First-principles data

Calculations on H loss from SiH2I2* to form SiHI2* and H* on the Si-terminated (111) facet of C54-type TiSi2 already bearing 10.3 Cl adatoms per nm² (supercell area of 1.36 nm²) with RPBE//rev-vdW-DF2 (remark: the surface itself rearranges; the layer rearranges into a lower form than its reference; the layer has a lower arrangement that the search missed; counts from the reactant's rearranged layer; may include a further rebuilding of the surface; the barrier may be too low, as DFT didn't follow the whole path; the reactant is unbound in this method, so this means little) yield an ETS − EIS, with the adsorbed reactant as initial state of 2.08 eV.